Computed values

Calculations on Sc3NiGe2 (Pnma) with DFT (r2SCAN) yield a net magnetic moment μ of 0.00 Bohr magnetons per atom.
With DFT (r2SCAN), we obtain for HfSc$_{4}$N$_{4}$ (R$\bar{3}$m) a net magnetic moment μ of 0.00 Bohr magnetons per atom.